Computed values

When orthorhombic Ta<sub>2</sub>Nb<sub>2</sub>FePt (Cmme, #67) (superlattice period 1 + 1) is calculated with DFT (PBEsol), the θ<sub>D</sub> from the mean sound velocity is 296.5 K.
We ran PET-MAD-S 1.6 (machine-learned potential) on monoclinic Zr<sub>2</sub>HfTiSi<sub>4</sub> (Pm, #6) (superlattice period 1 + 1) and found that its θ<sub>D</sub> from the mean sound velocity is 483.6 K.
We ran DFT (PBEsol) on rhombohedral ordered Sr<sub>0.5</sub>Ca<sub>0.5</sub>O (R-3m, #166) (superlattice period 2 + 2) and found that its θ<sub>D</sub> from the mean sound velocity is 521.8 K.
We ran PET-OMat-S (machine-learned potential) on orthorhombic PtPdNiAl (Pmmm, #47) and found that its θ<sub>D</sub> from the mean sound velocity is 345.6 K.
When hexagonal Nb<sub>2</sub>Ir<sub>3</sub>Ru<sub>3</sub> (P-6m2, #187) (superlattice period 1 + 1) is calculated with MACE-MPA-0 (machine-learned potential), the θ<sub>D</sub> from the mean sound velocity is 424.3 K.
We ran DFT (r2SCAN) on monoclinic RhPtAg (P2/c, #13) (superlattice period 2 + 2) and found that its θ<sub>D</sub> from the mean sound velocity is 291.3 K.
When tetragonal TaAgCu<sub>2</sub> (I4/mmm, #139) is calculated with SevenNet-0 (machine-learned potential), the θ<sub>D</sub> from the mean sound velocity is 290.6 K.
We ran DFT (r2SCAN) on orthorhombic YNi<sub>2</sub>In (Pmma, #51) and found that its θ<sub>D</sub> from the mean sound velocity is 322.6 K.
We ran MACE-MPA-0 (machine-learned potential) on Mn2Pd4SiGe (Amm2) (1 + 1 superlattice) and found that its θ<sub>D</sub> from the mean sound velocity is 301.5 K.
We ran DFT (PBEsol) on orthorhombic Ta<sub>5</sub>V<sub>5</sub>Cu<sub>2</sub> (Pmmm, #47) (superlattice period 1 + 1) and found that its θ<sub>D</sub> from the mean sound velocity is 283.5 K.
We ran PET-OMAD-S (machine-learned potential) on Hf3Zr3CN (P3) (1 + 1 superlattice) and found that its θ<sub>D</sub> from the mean sound velocity is 327.8 K.
When tetragonal HfZrNb<sub>4</sub>N<sub>2</sub> (P4mm, #99) (superlattice period 1 + 1) is calculated with PET-OMAD-S (machine-learned potential), the θ<sub>D</sub> from the mean sound velocity is 334.3 K.